Computed values

When Sr₂Mn₂O₅ (Pbam) is calculated with r2SCANh, the total magnetic moment per atom is 0.00 μB/atom.

When RbSrBr3 (Pnma) is calculated with r2SCAN+rVV10, the enthalpy of formation is -2.25 eV per atom.